- initially bare amorphous HfO2, with O replaced by 2 Cl at 0.8 per nm², recoil ejection of Cl from the surface, Cl atom 0.44 Å below the topmost atom, with 2 Cl-Hf bonds to the surface, 7.342 eV recoil along the outward surface normal, 1.19 nm² cell, 0 K, single trajectory: r2SCAN molecular dynamics (remark: the fragment may still share charge with the slab where its flight was stopped; a learned potential made the glass) gain in potential energy (at 8.53 fs) 0.65 eV, gain in potential energy (at 17.82 fs) 1.72 eV, gain in potential energy (at 26.27 fs) 2.53 eV, gain in potential energy (at 37.38 fs) 3.35 eV, gain in potential energy (at 49.59 fs) 3.96 eV, gain in potential energy (at 62.9 fs) 4.46 eV
- Si(100)-(2×1), with one F on each dimer atom, one impact of a neutral 50 eV Ar atom, incident along the normal, aimed at a point 0.1 Å from the middle of the widest gap between the top atoms, on a line that passes 1.89 Å from Si 1.2 Å below the top and 0.15 Å from Si 2.5 Å below the top, slab at 0 K, depths below the host's highest atom, negative above it: r2SCAN molecular dynamics (remark: one trajectory, not a mean) gain in potential energy (at 26.2 fs) 8.73 eV, gain in potential energy (at 31.1 fs) 21.04 eV, gain in potential energy (at 32.3 fs) 24.22 eV, gain in potential energy (at 84.7 fs) 17.80 eV, gain in potential energy (at 209.9 fs) 14.82 eV, gain in potential energy (at 377.9 fs) 14.05 eV